Computed values

surface reaction (CH<sub>3</sub>)<sub>3</sub>CNH<sub>2</sub>* → CH<sub>3</sub>C(CH<sub>2</sub>)(CH<sub>3</sub>)NH<sub>2</sub>* + H* on the (0001) face of ruthenium at an initial methylcyclopentadienyl (MeCp) coverage of 1.9 nm⁻², 1.59 nm² cell by harmonic transition-state theory on r2SCAN+rVV10//rev-vdW-DF2 (remark: the same calculation in rev-vdW-DF2 missed its lab check on clean surfaces' barriers; any barrier to entering the layer is left out; may be too fast, as any rise to the separated fragments isn't counted) => log10 of the reaction probability per collision from the gas (300 °C, if the layer doesn't block it) 0.0
c-boron nitride, Cr atom occupying a B lattice site, charge 0, spin 3/2, about C2v symmetry, nucleus: Cr with 4 N at 1.81 to 1.82 Å, part of the defect and with the most spin by hybrid DFT (HSE06) => net spin on the atom (in its Voronoi cell) 2.655 electrons, net s spin on the atom (in its PAW sphere) 0.023 electrons, net p spin on the atom (in its PAW sphere) 0.061 electrons, net d spin on the atom (in its PAW sphere) 2.595 electrons
(0001)-oriented α-Al<sub>2</sub>O<sub>3</sub> with a hydroxylated surface (15.3 bridging OH sites/nm²), gain peak (mostly the O-H stretch of hydrogen-bonded OH bonded to two Al; the lower in wavenumber of 2 such) in the infrared difference spectrum (after less before, reacting groups only, field normal to the surface, 20 cm-1 line width) of the step O-H* + Si(nPr)Cl3 → O-Si(nPr)Cl2* + HCl, 1.4 nm² cell by r2SCAN+rVV10 (remark: such values missed their lab check in r2SCAN+rVV10; the product may have lower forms) => harmonic wavenumber 3752 cm-1
reaction of the F⁻ anion with Sn(OH)F<sub>2</sub>–OSn(OH)<sub>3</sub> (model compound for SnO<sub>2</sub>) that cleaves the Sn–O linkage in water, 3 further explicit waters, etchant at 1 mol/L, a path on which the metal first binds the new group by ωB97M-V/SMD//B3LYP-D4 (remark: this method missed its lab check; the vibrations don't confirm a saddle; includes the metal's uptake of water; the metal may hold too few waters; forms with a further bridge, which can be much lower, were left out) => Gibbs energy of the first transition state relative to the separated reactants (Sn-F forms and H transfer, 25 °C) -102.1 kJ/mol
amorphous In-Ga-Zn-O (In:Ga:Zn = 1:2:1), O atom (bonded to 1 In and 2 Ga; 3.01 Å from the defect) at an O vacancy holding one H (charge +1; as H on metal; the missing O was bonded to 2 Ga and 1 Zn; nearest metals Ga at 1.6 Å, Zn at 2.6 Å, Ga at 2.7 Å, Ga at 2.9 Å and Ga at 3.1 Å) by LAK on r2SCAN geometries (remark: such values missed their lab check; a learned potential made the glass) => quadrupole coupling C_Q of ¹⁷O 4.34 MHz
amorphous In-Ga-Zn-O (In:Ga:Zn = 1:4:1), O atom (bonded to 1 In, 1 Ga and 1 Zn at 1.79 to 2.26 Å), defect-free, quenched sample 5 by LAK on r2SCAN geometries (remark: such values missed their lab check; a learned potential made the glass) => quadrupole coupling C_Q of ¹⁷O 5.16 MHz
vitreous Si<sub>4</sub>O<sub>5</sub>N<sub>2</sub>, one H2O molecule, at one cell's bottleneck, in a ring of 7 Si, 3 N and 4 O atoms, centred 2.07 Å from the nearest atom of the undisturbed glass, closest contact H to O 1.73 Å by PBE0-D3(BJ) on r2SCAN+rVV10 geometries (remark: not checked against measurements; a learned potential made the glass; for the intact gas, which may also react with the glass; a lower path may be missing) => barrier to permeation (highest point of the easiest path through the glass, relative to the free gas) 1.01 eV, barrier to diffusion (highest point of the easiest path through the glass, relative to the lowest site) 1.60 eV
clean GaN(10-10), ordered monolayer of the sulfonic acid C6H6O3S (R-SO3H → RSO3* + H*, R = phenyl, H* on a surface anion), 3.04 molecules per nm², 1 per cell by rev-vdW-DF2 (remark: this kind of calculation missed its lab check; such changes were mostly too negative) => change in work function on coating (the step in the vacuum level, with no band bending) -1.23 eV
ligand redistribution SiH(CH<sub>3</sub>)<sub>3</sub>(g) + SiCl(CH<sub>3</sub>)<sub>3</sub>(g) → SiHCl(CH<sub>3</sub>)<sub>2</sub>(g) + Si(CH<sub>3</sub>)<sub>4</sub>(g) by transition-state theory with Eckart tunneling on ωB97M-V//ωB97X-D3(BJ) (remark: not checked against measurements) => log10 of the reaction probability per collision (100 °C, high-pressure limit) -37.2, log10 of the reaction probability per collision (200 °C, high-pressure limit) -30.6, log10 of the reaction probability per collision (300 °C, high-pressure limit) -26.3, log10 of the reaction probability per collision (400 °C, high-pressure limit) -23.3
Ge vacancy near the interface of pseudomorphic Si on Si0.75Ge0.25(001), 7.5 Å into the Si0.75Ge0.25 from interface 1, at a site bonded to 2 Ge + 2 Si by hybrid DFT (HSE06) (remark: one site in one model; includes a wider rearrangement of the stack; this method missed its lab check) => transition level above valence band of Si (0/-1) 0.65 eV, transition level below conduction band of Si (0/-1) 0.33 eV
C vacancy near the SiO<sub>2</sub> interface on both polar faces of 4H-SiC (model 3), 1.2 Å into the 4H-SiC from interface 1, the Si face, (0001), of 4H-SiC against SiO2, at a site bonded to 4 Si by hybrid DFT (HSE06) (remark: one site in one model; a metastable level; the defect moves or rebonds away from this site; this method missed its lab check) => transition level above valence band of 4H-SiC (+2/+1) 1.51 eV, transition level below conduction band of 4H-SiC (+2/+1) 1.63 eV, transition level above valence band of amorphous SiO2 (+2/+1) 4.02 eV, transition level below conduction band of amorphous SiO2 (+2/+1) 3.46 eV, transition level above valence band of 4H-SiC (+1/0) 1.20 eV, transition level below conduction band of 4H-SiC (+1/0) 1.94 eV
reaction Al(Me-amd)(C2H5)* → Al(C2H5)* + Me-amd* on Al/Cu-terminated η2-CuAl(001) (axes b < c < a), Me-amd: N,N'-dimethylacetamidinate by optB88-vdW//rev-vdW-DF2 (remark: the same calculation in rev-vdW-DF2 missed its lab check) => activation barrier from the adsorbed reactant 1.06 eV
Pd2Si (space group P-62m), Fe on Si's site, the lowest of the inequivalent sites by DFT (r2SCAN) (remark: not checked against measurements) => solution energy (against bulk Fe and bulk Si) 1.90 eV
carbon (C) (space group Fd-3m), substitutional Pt, charge +1, spin 1/2, about C3v symmetry, nucleus: C with 4 C at 1.49 to 1.56 Å, 4.35 Å from the atom with the most spin, mean of 3 alike by r2SCAN on HSE06 geometries (remark: in a test radical the isotropic part was over 25% off the all-electron value) => isotropic ¹³C hyperfine coupling a 9.23 MHz, axial ¹³C hyperfine coupling b (A∥ = a + 2b) 1.75 MHz
MgZnO<sub>2</sub>:Nb (Pmc2₁, No. 26) with Nb substituting for 3.12% of the Mg (6.6×10²⁰ cm⁻³), ordered alloy, periodic array of neutral dopants, at the undoped r2SCAN lattice, no spin-orbit coupling by DFT (r2SCAN) (remark: not checked against measurements) => Fermi level above the conduction band edge (undoped host with as many electrons in jellium) 0.754 eV
clean β-Si<sub>3</sub>N<sub>4</sub>(0001) surface, band of the rock of CH3 bonded to N (mixed with the rock of CH3 bonded to C; the 3rd highest in wavenumber of 3 such; 2 modes per cell) at the reacting site after the step Hf(NEtMe)4 → Hf(NEtMe)3* + NEtMe*, 1.5 nm² cell by rev-vdW-DF2 (remark: such values missed their lab check in r2SCAN+rVV10; the product may have lower forms) => harmonic wavenumber (intensity-weighted mean) 1037 cm-1
Ru at the W Σ3 (112) symmetric tilt GB with [1-10] tilt axis (bcc), one solute atom per 0.74 nm² by RPBE (remark: the same calculation in r2SCAN missed its lab check) => segregation energy from a substitutional site in bulk W (negative if bound) (most stable site) -0.58 eV
rhombohedral BaTiO3 (space group R3m), interstitial Ag by r2SCAN with HSE06 band edges (remark: a lower state may be missing) => zero phonon line (hole capture at charge +1) 2.05 eV, relaxation energy (hole capture at charge +1) 1.15 eV, classical barrier to nonradiative capture (hole capture at charge +1) 0.18 eV
α-quartz SiO2 (space group P3221), Hf on Si's site next to interstitial Na, charge 0, spin 1/2, about C1 symmetry, nucleus: Na with 6 O at 2.12 to 2.47 Å, part of the defect, 3.2 Å from the atom with the most spin by hybrid DFT (HSE06) (remark: this charge is never the stable one; the isotropic part lacks core polarization) => principal ²³Na hyperfine value (smallest in size) 16.0 MHz, principal ²³Na hyperfine value (middle in size) 16.2 MHz, principal ²³Na hyperfine value (largest in size) 17.7 MHz
amorphous HfO2 on amorphous InGaZnO4, O atom (bonded to 3 Hf at 1.97 to 2.26 Å; 5.7 Å into the amorphous HfO2 from the interface) in a stack by HSE06 ΔSCF (remark: atoms' shifts narrowly missed their lab check; one small model of the interface) => core-level O 1s binding-energy shift (relative to the mean line inside the amorphous HfO2) -0.36 eV
OH-terminated bixbyite In<sub>2</sub>O<sub>3</sub>(111) with a bridging OH density of 3.4 nm⁻², surface In atom (bonded to 5 O, and to N of the adsorbate; 1.7 Å below the adsorbate-free surface's top heavy atom; one of 3 alike) beside the adsorbed product of the step OH* + N2H4 → NHNH2* + H2O, coverage 0.56 per nm² by HSE06 ΔSCF on r2SCAN+rVV10 geometries (remark: the product may have lower forms) => core-level In 3d5/2 binding-energy shift (relative to the substrate's own line) 0.33 eV
cubic BN (F-43m) with Si/(Si+B) = 1.56% (1.3×10²¹ cm⁻³), periodic array of neutral dopants, at the undoped r2SCAN lattice, no spin-orbit coupling by DFT (r2SCAN) (remark: not checked against measurements) => number of free electrons per dopant 1
elementary step CHC(CH)O* → CHCO* + CH* on RuAl(110) with mixed Al/Ru termination by harmonic transition-state theory on rev-vdW-DF2 (remark: this method missed its lab check on barriers) => log10 of the forward rate constant in s⁻¹ (200 °C) 9.3, log10 of the forward rate constant in s⁻¹ (300 °C) 10.1, log10 of the forward rate constant in s⁻¹ (400 °C) 10.6, log10 of the backward rate constant in s⁻¹ (300 °C, per site at unit coverages) 3.8
OH-terminated AlN(0001) with H<sub>2</sub>O replacing OH on one in four of the top Al atoms, surface Al atom (bonded to 3 N, and to O of the adsorbate; 1.8 Å below the adsorbate-free surface's top heavy atom) beside reacted acetic acid (split into C2H3O2 (on Al) and H (on O)), coverage 1.00 per nm² by PBEsol ΔSCF on r2SCAN+rVV10 geometries (remark: its lab check passed, but had no case like this; the slab has an unscreened polarization field; the surface is metastable, as it has a lower form; the slab's own field lowers the top's lines by roughly 0.55 eV against the substrate's; other products may be lower) => core-level Al 2p3/2 binding-energy shift (relative to the substrate's own line) 0.16 eV